First-principles data

At the r2SCAN level, a complex of substitutional Be and substitutional O in cubic diamond (C) (net charge 0 e) (remark: such values missed their lab check; one k-point can split like atoms by about 0.3 eV) shows a carbon 1s initial-state chemical shift in binding energy, referenced to the perfect lattice and averaged over the 2 atoms in the lower-valued of 2 distinct sets lying 2.0 Å from the centre of the defect of -2.69 eV, an initial-state C 1s core-level binding energy shift relative to the pristine crystal, averaged over 3 atoms at 2.0 Å from the defect center (higher value of 2 inequivalent site types at that distance) of 2.32 eV, a ΔEB(C 1s) w.r.t. perfect bulk (initial-state approx., 1 atom, 2.1 Å from defect center) of -2.67 eV, a ΔEB(C 1s) relative to the perfect crystal (initial state, mean of 2 atoms 2.6 Å from the defect centre) of 0.40 eV, a carbon 1s initial-state chemical shift in binding energy, referenced to the perfect lattice and averaged over the 3 atoms in the lower-valued of 2 distinct sets lying 3.2 Å from the centre of the defect of -0.57 eV and an initial-state C 1s core-level binding energy shift relative to the pristine crystal, averaged over 3 atoms at 3.2 Å from the defect center (higher value of 2 inequivalent site types at that distance) of 0.59 eV.